formula; system; functional; remark; result
free-standing HfO2 slab (parent phase: polar orthorhombic Pca21, orientation: (101), cation layers: 8); polar axis: c, adsorbate: O as peroxide, atoms added per face per cell: 1, cell area: 36 Å²; one-shot HSE06 on r²SCAN+rVV10 orbitals and geometries; "this method missed its lab check; it may have no barrier to the lower form; only metastable; the k-mesh can miss a band edge"; bulk-referenced IP on the positive side of the polarization 6.90 eV
amorphous Ga-Zn-O with Ga:Zn = 2:1; "Ga atom (bonded to 4 O; 3.51 Å from the defect) at an O vacancy (charge 0; the missing O was bonded to 2 Ga and 1 Zn; nearest metals Ga at 1.4 Å, Ga at 1.7 Å, Zn at 2.3 Å, Ga at 3.1 Å and Ga at 3.1 Å)"; r2SCAN; "not checked against measurements; a learned potential made the glass; with the core hole its sign may differ"; "initial-state contribution to the Ga 1s binding energy shift from the average over Ga atoms in the defect-free film -0.22 eV; Ga 1s binding energy shift without final-state effects, relative to the same atom in the absence of the defect -0.10 eV"
4H-silicon carbide; Ti_{Si}-O_{C} pair, 4H polytype, charge +1, spin 1/2, on the hexagonal site of C and the quasi-cubic site of Si, about Cs symmetry, nucleus: Ti with 3 C at 2.00 to 2.14 Å and 1 O at 2.13 Å, part of the defect and with the most spin; DD-PBE0 on HSE06 geometries; "transition-metal guests' couplings missed their lab check; the orbital term is left out, and may be large"; A_dip(⁴⁷Ti) (A∥ = A_iso + 2A_dip) 13.0 MHz
sapphire (aluminum oxide); Mg_{Al}-C_{Al} pair, charge -1, spin 1/2, about C1 symmetry, nucleus: Al with 6 O at 1.76 to 2.08 Å, 2.9 Å from the atom with the most spin; r²SCAN on HSE06 geometries; -; "²⁷Al quadrupolar coupling constant -7.43 MHz; net spin within the atom's Voronoi cell 0.005 electrons"
germanium; Vac_{Ge}-As_{Ge} pair, at the measured lattice, charge 0, spin 1/2, about Cs symmetry, nucleus: Ge with 4 Ge at 2.44 to 2.47 Å, 4.19 Å from the atom with the most spin, mean of 2 alike; r²SCAN on HSE06 geometries; "probably depends on the cell's size; sensitive to the k-mesh; rough, as it's sensitive to the k-mesh; the isotropic part lacks core polarization"; "⁷³Ge Fermi contact hyperfine interaction -7.25 MHz; ⁷³Ge dipolar hyperfine constant T (A∥ = a_iso + 2T) -2.40 MHz"
aqueous cleavage of the Si-O bond of Si-OH at a corner of the cage Si4O6, whose other corners bear H (a cluster model of SiO2) by HF; associative pathway, 3 additional explicit waters, etchant concentration 1 mol/L; ωB97M-V/C-PCM//B3LYP-D4; this method missed its lab check; "Gibbs free energy barrier at 25 °C (largest rise from the reactants or any preceding minimum) 50.8 kJ mol⁻¹; lg(k/s⁻¹) per bond from Eyring theory at 25 °C and c(etchant) = 1 mol/L 3.9"
bare Ru(0001) surface; one impact of a neutral 75 eV Ar atom, normal incidence, aimed 0.1 Å from the center of the widest gap in the top layer, impact parameters 1.46 and 1.58 Å to two top-layer Ru atoms, slab temperature 0 K, depth measured from the topmost host atom (negative above it); r²SCAN molecular dynamics; one trajectory, not a mean; "kinetic energy (KE) of the substrate atoms at a simulation time of 0.7 fs 0.00 eV; kinetic energy (KE) of the substrate atoms at a simulation time of 4.1 fs 0.00 eV; kinetic energy (KE) of the substrate atoms at a simulation time of 7.5 fs 0.00 eV; kinetic energy (KE) of the substrate atoms at a simulation time of 10.9 fs 0.00 eV; kinetic energy (KE) of the substrate atoms at a simulation time of 14.4 fs 0.03 eV; kinetic energy (KE) of the substrate atoms at a simulation time of 18.2 fs 0.73 eV"
amorphous In-Ga-O with In:Ga = 1:2; "O atom (neighbours Ga at 1.86 Å (which has 3 O), Ga at 1.86 Å (5 O), In at 2.17 Å (5 O); 2.96 Å from the defect) at an O vacancy with one H 2.5 Å away (charge 0; as H on metal; the missing O was bonded to 1 In and 3 Ga; the metals nearest to the vacant site are Ga at 1.8 Å, Ga at 2.0 Å, Ga at 2.3 Å, In at 2.6 Å and Ga at 3.2 Å)"; LAK on r²SCAN geometries; "a learned potential made the glass; this form is never the stable one in HSE06"; "l = 0 component of the spin population in the atom's PAW augmentation sphere 0.005 electrons; p-electron spin moment of the atom within its PAW sphere 0.036 electrons"